DFT results

InAl3P3Sb (Pmm2), +1.5% biaxial strain in the (001) plane | PET-OMAD-S (machine-learned potential) | minimum optical phonon frequency ω_min at the Γ point (imaginary modes negative) 62.20 cm-1
NbVN2 (P3m1) | DFT (PBEsol) | V/N 11.6 Å^3/atom
Fr2NbSeI4Cl (I4mm) | DFT (PBEsol) | maximum phonon frequency at Γ (simulation cell) 336.5 cm-1 | enthalpy of mixing ΔH_mix from the I4mm end members Fr2NbSeCl5 and Fr2NbSeI5 13.80 meV atom⁻¹
HfTi2Ga (Pmmm) | hybrid DFT (HSE06) | B0 117 GPa
Ba3Sb2 (P-3m1) | PET-OMat-S (machine-learned potential) | Hill shear modulus 11.03 GPa | VRH-averaged elastic modulus E 28.76 GPa | single-crystal elastic constant C11 42.21 GPa | single-crystal elastic constant C12 21.42 GPa | single-crystal elastic constant C13 17.62 GPa | single-crystal elastic constant C33 28.23 GPa
NaAuF2 (P63/mmc) | PBEsol+D3(BJ) | V/N 12.6 Å^3/atom
Mo3Cu (Immm) | DFT (PBEsol) | VRH Poisson's ratio 0.367 | longitudinal wave velocity of the polycrystalline aggregate 5.780 km s⁻¹ | speed of sound (shear waves, polycrystal) 2.650 km s⁻¹ | θD^el 364.3 K
Re2FeSn3 (Cmmm) | HSE12s | electronic density of states near the Fermi level (within about 0.2 eV) 0.332 states/eV per atom | spin polarization near the Fermi level -9.17 % | maximum site-projected spin moment 3.378 μ_B